DFT results

## Nb5B6 (space group Cmmm, orthorhombic), in the setting with a < b
RPBE results
remark: not checked against measurements
ballistic conductance per unit area across the (001) plane: 0.562 ×10¹⁵ S/m²
ballistic conductance per unit area across the (100) plane: 0.623 ×10¹⁵ S/m²
ballistic conductance per unit area across the (010) plane: 0.579 ×10¹⁵ S/m²
ballistic conductance per unit area across the (110) plane: 0.624 ×10¹⁵ S/m²
ballistic conductance per unit area across the (101) plane: 0.579 ×10¹⁵ S/m²
ballistic conductance per unit area across the (011) plane: 0.563 ×10¹⁵ S/m²